First-principles data

CaCdI4 (Cm, No. 8) was studied in r2SCAN+rVV10, where its calculated minimum direct band gap equals 3.03 eV. Within r2SCAN meta-GGA, Zr4Sb2H (I4/mmm, No. 139) is found to have a D_calc of 7.35 g/cm3, a signed distance to the hull of all other phases (positive above) of 3 meV per atom, a cohesion energy of 5.05 eV/atom and a density of states at the Fermi level of 0.34 per eV per atom. RuCl2F2 (Cmmm) was studied in r2SCAN+rVV10, where its formation energy per atom equals -1.41 eV/atom. Within r2SCAN meta-GGA, YBiAl2O6 (Pmc21, No. 26) is found to have a volume per atom of 10.5 Å³/atom. CaCuSi (P-6m2) was studied in r2SCAN meta-GGA, where its formation energy per atom equals -0.42 eV/atom. Ca2BC2N2(CN) (P1, No. 1) was studied in r2SCAN+rVV10, where its calculated energy band gap equals 1.06 eV. Within r2SCAN meta-GGA, AgCuF3 (Pnma, No. 62) is found to have a calculated minimum direct band gap of 1.43 eV. Rb2TeS2 (Pmmn, No. 59) was studied in r2SCAN+rVV10, where its formation energy per atom equals -0.98 eV/atom. NbNiSi (Pnma, No. 62) was studied in the RPA on formation and cohesion (on PBEsol's orbitals), where its formation energy E_f at the RPA level equals -0.71 eV/atom. Within r2SCAN meta-GGA, YRhSi3 (I4mm, No. 107) is found to have a volume per atom of 16.9 Å³/atom. Within r2SCAN meta-GGA, FeRuP (Pnma, No. 62) (spin-paired calculation) is found to have a volume per atom of 11.5 Å³/atom. Within r2SCAN+rVV10, LiTiTe2 (R3m, No. 160) is found to have a volume per atom of 23.3 Å³/atom.